Computed values

formula & system & functional & remark & solution energy (taking up bixbyite Sm2O3 and giving off rutile TiO2) [eV per Sm] & magnitude of the change on doping in the vacuum-level step [eV] \\
\hline
a free-standing (101) film of 6 cation layers cut from anatase (I41/amd) TiO2 & 2×1 cell, bare, doped with 2 Sm for Ti and 1 O vacancy per 39 Å² cell, dopants in the middle layers & PBEsol on r2SCAN+rVV10 geometries & not checked against measurements & 0.875 & 0.31 \\